Calculated properties

Task: estimate the HSEsol result for the (001) surface of La8Al2Ge (space group C2/m) (13.4 Å film).
Answer: workfunction 2.75 eV